Calculated properties

With N12, we obtain for the (10-10) surface of Ti2GaN (P63/mmc) (12.9 Å film) a density of states within about 0.2 eV of the Fermi level of 0.723 states/eV per atom. With r2SCAN+rVV10, we obtain for the (110) face of orthorhombic Ni2AgCu5 (Pmm2) (d_slab = 6.2 Å) a density of states within about 0.2 eV of the Fermi level of 0.556 states/eV per atom. Calculations on the (101) surface of Ir4Cu (I4/m) (9.6 Å film) with r2SCAN yield a density of states within about 0.2 eV of the Fermi level of 0.922 states/eV per atom. With r2SCAN, we obtain for the (001) face of orthorhombic Fe2Co (Fmmm) (d_slab = 5.9 Å) a density of states within about 0.2 eV of the Fermi level of 0.646 states/eV per atom, a spin polarisation near the Fermi level of -60.35 % and a largest spin moment on one atom of 2.855 μB. Calculations on the (101) face of tetragonal Sc5PtAu4 (P4/mmm) (d_slab = 6.6 Å) with HSE03 yield a density of states within about 0.2 eV of the Fermi level of 0.554 states/eV per atom. With r2SCAN, we obtain for the (111) face of Cu3Au-type TiIr3 (d_slab = 11.1 Å) a density of states within about 0.2 eV of the Fermi level of 0.937 states/eV per atom. Calculations on the (110) face of tetragonal Ta3Si (I-4) (d_slab = 14.4 Å) with PBEsol yield a density of states within about 0.2 eV of the Fermi level of 0.756 states/eV per atom. Calculations on the (101) surface of Cr8Rh (I4/mmm) (10.8 Å film) with LDA yield a density of states within about 0.2 eV of the Fermi level of 1.167 states/eV per atom.